- kaolinite H₄Al₂Si₂O₉, free-standing 2D crystal, 2 layers: r2SCAN (remark: doubtful) conduction band minimum below the vacuum level 6.1 eV
- AgNO₃(001) slab (P2₁2₁2), 20.4 Å film: TASK conduction band minimum below the vacuum level 3.5 eV
- CrCs₂F₆, (110)-cut slab, about 13 Å thick, with H for the outermost F: HSE06 conduction band minimum below the vacuum level 6.0 eV
- CrInS₃ (Cmc2₁), free-standing 2D crystal, 2 layers: rVV10 conduction band minimum below the vacuum level 5.0 eV
- SnPb₃Se₂Te₂(010) slab (Cm), 8.8 Å film: PBEsol conduction band minimum below the vacuum level 3.9 eV
- PtLi₂F₆(100) slab (P4₂/mnm), 4.6 Å film: PBEsol conduction band minimum below the vacuum level 7.0 eV
- CdSr₂TeO₆(010) slab (C2/m), 8.6 Å film: HSEsol conduction band minimum below the vacuum level 4.3 eV
- SnPbPo₂(112̄0) slab (R3̄m), 9.2 Å film: BEEF-vdW conduction band minimum below the vacuum level 4.2 eV
- cubic ZrCaF₆(110) slab, 12.0 Å film: LDA conduction band minimum below the vacuum level 3.5 eV
- OsFrF₆(112̄0) slab (R3̄), 8.1 Å film: r2SCAN+D3(BJ)-ATM conduction band minimum below the vacuum level 5.1 eV
- ErH3O3 (P63/m), (0001) surface, 3.5 Å film: PBEsol (remark: not the ground state) conduction band minimum below the vacuum level 3.7 eV
- OsCrTlO₆(112̄0) slab (P312), 7.6 Å film: HISS conduction band minimum below the vacuum level 6.5 eV
- Al₂Ga₃InN₆(101̄0) slab (P31m), 14.5 Å film: N12-SX conduction band minimum below the vacuum level 3.2 eV
- HgCd₂Te₃, (100)-cut slab, about 14 Å thick ({11-20} on the underlying hexagonal axes), with S for the outermost Te: PBEsol conduction band minimum below the vacuum level 4.7 eV
- NiK₂Cl₄(100) slab (I4/mmm), 11.8 Å film: HSE06 conduction band minimum below the vacuum level 4.0 eV
- Bi₂NiF₈, free-standing 2D crystal: SCAN+rVV10 conduction band minimum below the vacuum level 5.1 eV
- SnCd₂Cs₂Te₄(010) slab (C2/m), 9.3 Å film: HSE06 conduction band minimum below the vacuum level 2.5 eV
- Y₂MgF₈(110) slab (C2/m), 11.0 Å film: HISS conduction band minimum below the vacuum level 1.1 eV
- SrPS4 (P-1), (110) surface, 10.8 Å film: TASK conduction band minimum below the vacuum level 3.2 eV
- CuScSrSSe₂(110) slab (Cmcm), 7.5 Å film: HSE06 conduction band minimum below the vacuum level 3.0 eV
- pyrite-type PbO₂(001) slab (Pa3̄), 10.8 Å film: HSE06 conduction band minimum below the vacuum level 7.7 eV
- ZnCd₂Te₃(100) slab (C2), 13.5 Å film: HSE06 conduction band minimum below the vacuum level 3.7 eV
- In₂CuAgSe₄(100) slab (I4̄2m), 11.8 Å film: HSEsol conduction band minimum below the vacuum level 5.3 eV
- Sn2HfF8, Ga substituting for Sn in a sheet, 1 in 8: r2SCAN (remark: doubtful) conduction band minimum below the vacuum level 3.4 eV